Calculated properties

[DFT-LDA] ordered Ba₀.₅Ca₀.₅ZnGe (space group No. 164), neutral zinc vacancy defect, periodic cell with 24 atoms: electronic density of states near the Fermi level (within about 0.4 eV) = 0.337 states/eV per atom